Calculated properties

compound & symmetry & system & theory & remark & result \\
\hline
trigonal CoSi$_2$ & P$\bar{3}$m1 & - & LDA & - & electronic density of states near the Fermi level (within about 0.2 eV) 0.552 states/eV per atom; Fermi velocity averaged over the Fermi surface 4.375 10⁵ m/s \\
umangite (Cu$_3$Se$_2$) & - & (100) face, 12.5 Å thick film & PBE & - & electronic density of states near the Fermi level (within about 0.2 eV) 0.688 states/eV per atom \\
monoclinic Ni$_2$PI(010) & Cm & 7.4 Å thick film & PBE & - & electronic density of states near the Fermi level (within about 0.2 eV) 0.557 states/eV per atom \\
Ta3GeSi5 & C2 & (001) surface, 6.6 Å film & r²SCAN & - & electronic density of states near the Fermi level (within about 0.2 eV) 0.706 states/eV per atom \\
trigonal NbAlN$_2$(11$\bar{2}$0) & P$\bar{3}$m1 & 4.3 Å thick film & r²SCAN & - & electronic density of states near the Fermi level (within about 0.2 eV) 0.384 states/eV per atom \\
PtCu3 & C2/m & (010) surface, 6.8 Å film & PBEsol & doubtful & electronic density of states near the Fermi level (within about 0.2 eV) 0.418 states/eV per atom \\
monoclinic TiPtSe$_2$Te$_2$ & Cm & - & rev-vdW-DF2 & - & electronic density of states near the Fermi level (within about 0.2 eV) 0.255 states/eV per atom \\
tetragonal NiSe & P4/nmm & two-dimensional crystal, 4L & LDA & - & electronic density of states near the Fermi level (within about 0.2 eV) 1.149 states/eV per atom \\